Simulation summary

| Crystal | Space group | Functional | Result |
|---|---|---|---|
| K2Pa2Se5 | Cmce, no. 64 | r2SCAN+rVV10 | nearest neighbours (Pa–Se) 2.87 Å; nearest neighbours (K–Se) 3.26 Å |
| Rb5Pu3O12 | P-62m, no. 189 | r2SCAN+U | spin polarisation of current 100 % |